Calculated properties

amorphous ternary oxide containing gallium and zinc in a mole ratio of 1 to 1, O atom (bonded to 1 Ga and 2 Zn; 2.64 Å from the defect) at an O vacancy (charge 0; the missing O was bonded to 2 Ga and 1 Zn; nearest metals Zn at 1.4 Å, Ga at 1.7 Å, Ga at 3.0 Å, Ga at 3.1 Å and Ga at 3.4 Å)
functional: LAK on r²SCAN geometries
remark: such values missed their lab check; a learned potential made the glass
quadrupole coupling C_Q of ¹⁷O: 4.31 MHz

polar Pca2₁ ZrO2 containing Nd on 6.25% of cation sites together with compensating O-site vacancies on 1.56% of O sites, (111) film at -2% biaxial strain, one quasi-random Zr30Nd2O63 cell, single domain, axis 1 the long one and 3 along the polarization as counted from fluorite
functional: r²SCAN+rVV10
remark: not checked against measurements
elastic constant C11: 384 GPa
elastic constant C22: 382 GPa
elastic constant C33: 377 GPa
elastic constant C23: 133 GPa
elastic constant C13: 133 GPa
elastic constant C12: 164 GPa

gaseous Ir(allyl)(CO), name: (allyl)(carbonyl)iridium
functional: G0W0@ωB97X-D3(BJ)//ωB97X-D3(BJ)
remark: not checked against measurements
binding energy of occupied level 1 (counted from the highest, with levels of like energy grouped): 7.5 eV
binding energy of occupied level 2 (counted from the highest, with levels of like energy grouped): 7.9 eV
binding energy of occupied level 3 (counted from the highest, with levels of like energy grouped): 8.5 eV
binding energy of occupied level 4 (counted from the highest, with levels of like energy grouped): 8.9 eV
binding energy of occupied level 5 (counted from the highest, with levels of like energy grouped): 10.3 eV
binding energy of occupied level 6 (counted from the highest, with levels of like energy grouped): 11.8 eV

ligand-exchange reaction SiH(CH3)2(N(CH3)2) + SiH4 → SiH2(CH3)(N(CH3)2) + SiH3CH3 in the gas phase
functional: ωB97X-D3(BJ)
Si-C distance (reacting bond in the first reactant): 1.87 Å
Si-C Mayer bond order (reacting bond in the first reactant): 1.12
Hirshfeld charge on the Si in the first reactant: 0.39 e
Si-H distance (reacting bond in the second reactant): 1.48 Å
Si-H Mayer bond order (reacting bond in the second reactant): 0.96
Hirshfeld charge on the Si in the second reactant: 0.29 e